According to r2SCAN+rVV10, CoPtCu2 [P2/m] has a near-Fermi-level density of states (DOS, window half-width ≈ 0.2 eV) of 0.478 states/eV per atom, a mean Fermi velocity ⟨vF⟩ of 4.941 10⁵ m/s, a near-EF spin polarization of -39.85 % and a largest local magnetic moment (spin contribution) of 2.109 μB.

At the optB88-vdW level, Pd4SiGe3 [Pm] shows a near-Fermi-level density of states (DOS, window half-width ≈ 0.2 eV) of 0.314 states/eV per atom.

At the WC level, Al2AsP [R-3m] shows a near-Fermi-level density of states (DOS, window half-width ≈ 0.2 eV) of 0.324 states/eV per atom and a mean Fermi velocity ⟨vF⟩ of 7.116 10⁵ m/s.

According to MS2, Nb3Sn (niobium-tin) [Pm-3m] has a near-Fermi-level density of states (DOS, window half-width ≈ 0.2 eV) of 0.984 states/eV per atom.

At the DFT-PBE level, FeNbTe3 [P21/m] (spins alternating (010) planes) shows a near-Fermi-level density of states (DOS, window half-width ≈ 0.2 eV) of 0.500 states/eV per atom and a largest local magnetic moment (spin contribution) of 2.326 μB.

According to DFT-r2SCAN, Ni6TlAlN2 [P4/mmm] (+0.75% biaxial strain in the (001) plane) has a near-Fermi-level density of states (DOS, window half-width ≈ 0.2 eV) of 0.461 states/eV per atom, a strain energy per atom of 1.191 meV/atom and an average in-plane normal stress (+ tensile, − compressive) of 2.278 GPa.

According to DFT-r2SCAN, W4MoN5 [P-6m2] (-1% uniaxial strain along [0001]) has a near-Fermi-level density of states (DOS, window half-width ≈ 0.2 eV) of 0.527 states/eV per atom, a strain energy per atom of 1.916 meV/atom and a tension-positive uniaxial stress of -5.585 GPa.

At the revTPSS level, Ag3Cd [P6_3/mmc] shows a near-Fermi-level density of states (DOS, window half-width ≈ 0.2 eV) of 0.223 states/eV per atom.

According to MS2, Ba2CuTe3 [P-6] has a near-Fermi-level density of states (DOS, window half-width ≈ 0.2 eV) of 0.960 states/eV per atom.

According to DFT-PBEsol, SnPbSi [C2/m] (on the lattice of SnGeSi) has a near-Fermi-level density of states (DOS, window half-width ≈ 0.2 eV) of 0.551 states/eV per atom.

At the DFT-PBEsol level, V2CO [R-3m] shows a near-Fermi-level density of states (DOS, window half-width ≈ 0.2 eV) of 0.532 states/eV per atom and a mean Fermi velocity ⟨vF⟩ of 4.018 10⁵ m/s.

According to DFT-r2SCAN, PdCuIn [P3m1] (on the lattice of NiCuIn) has a near-Fermi-level density of states (DOS, window half-width ≈ 0.2 eV) of 0.296 states/eV per atom.

At the vdW-DF-cx level, TaSiC2 [P6_3mc] shows a near-Fermi-level density of states (DOS, window half-width ≈ 0.2 eV) of 0.347 states/eV per atom.

At the DFT-PBE level, Pt6GeSi2 [P-62m] (-1% biaxial strain in the (0001) plane) shows a near-Fermi-level density of states (DOS, window half-width ≈ 0.2 eV) of 0.233 states/eV per atom and an average in-plane normal stress (+ tensile, − compressive) of -1.049 GPa.

According to DFT-PBE, Cu3PAs [Cmme] has a near-Fermi-level density of states (DOS, window half-width ≈ 0.2 eV) of 0.539 states/eV per atom.

At the DFT-PBE level, Si2GeC [Cm] (-1% uniaxial strain along [010]) shows a near-Fermi-level density of states (DOS, window half-width ≈ 0.2 eV) of 0.139 states/eV per atom.